Calculated properties

PBEsol gives tetragonal NiAgSn (space group I4/mmm) (remark: without LO-TO splitting) an ω_max(Γ) of 210 cm⁻¹.
PET-MAD-S 1.6 (machine-learned potential) predicts that PbSe2 (space group I4/mcm) (remark: without LO-TO splitting) has an ω_max(Γ) of 249 cm⁻¹.
HSE03+SOC gives rhombohedral NaLu2NbO6 (space group R3) (remark: without LO-TO splitting) an ω_max(Γ) of 716 cm⁻¹.
HSE06 gives tetragonal Cr2Mn3Al (space group P4/mmm) (biaxial ε∥ = -1.5%, (001) plane) (remark: without LO-TO splitting) an ω_max(Γ) of 442 cm⁻¹.
HSE06 predicts that Al4AuCu (space group I422) (remark: without LO-TO splitting) has an ω_max(Γ) of 295 cm⁻¹.
PBEsol gives monoclinic K2InCl5 (space group C2) (lattice fixed to that of K2InBr5) (remark: without LO-TO splitting) an ω_max(Γ) of 282 cm⁻¹.
PBEsol predicts that trigonal Pb5HgSe3Te3 (space group P3m1) (remark: without LO-TO splitting) has an ω_max(Γ) of 136 cm⁻¹.
B3LYP gives monoclinic CsAlSe3 (space group Cc) (biaxial ε∥ = +1.6%, (001) plane) (remark: without LO-TO splitting) an ω_max(Γ) of 391 cm⁻¹.
PBEsol gives tetragonal CsCdBi (space group P4/nmm) (+3.6% shear, axes [100] and [001]) (remark: without LO-TO splitting) an ω_max(Γ) of 121 cm⁻¹.
PBEsol gives monoclinic HgSb2Se2Cl2 (space group C2/m) (+2.4% equibiaxial strain in (001), other strain components zero) (remark: without LO-TO splitting) an ω_max(Γ) of 204 cm⁻¹.
AM05 gives Ag2TlPO4 (space group I-42m) (remark: without LO-TO splitting) an ω_max(Γ) of 923 cm⁻¹.
PBEsol gives tetragonal ordered In0.5Ga0.5BN2 (space group I-42m) (pressurized to 3 GPa) (remark: without LO-TO splitting) an ω_max(Γ) of 907 cm⁻¹.
HSEsol predicts that omega-phase Nb (+3% axial strain along [1-100] at fixed cross-section) (remark: without LO-TO splitting) has an ω_max(Γ) of 195 cm⁻¹.
r²SCAN+D3(BJ) gives ZrCl4 (space group I-42m) (remark: without LO-TO splitting) an ω_max(Γ) of 406 cm⁻¹.
PBEsol gives tetragonal YbNi2Si2 (space group I4/mmm) (remark: without LO-TO splitting) an ω_max(Γ) of 383 cm⁻¹.
PBEsol predicts that In3Ga4P6As (space group R3m) (-3% biaxial strain in the (0001) plane) (remark: without LO-TO splitting) has an ω_max(Γ) of 387 cm⁻¹.